r2SCAN gives Be₃₅MoO₃₆ (P3m1) a magnetization M of 0.1 μB per atom.
r2SCAN predicts that In3AsSe2 (Immm) has a magnetization M of 0.0 μB per atom.